Simulation summary

crystal & symmetry & case & theory & result \\
\hline
Sb₂STe₂ & R3m & +1% biaxial strain in the (0001) plane & PBE+D3(BJ) & lattice constant a 4.186 Å; lattice constant c 28.36 Å; density 6.146 g/cm³; mean distance to the nearest neighbour 2.909 Å; shortest distance from Sb to its first shell of neighbours 2.743 Å; longest distance from Sb to its first shell of neighbours 3.195 Å \\
GaAl2N2P & P21 & - & PBE & electron effective mass 0.23 electron masses \\
Te-I & - & -2.4% biaxial strain in the (0001) plane & PBE+D4 & energy relative to the unstrained cell 5.451 meV/atom; mean in-plane stress, positive in tension -1.182 GPa \\
CsGeI₂Br & Pmmm & - & PBEsol & electron effective mass 0.19 electron masses \\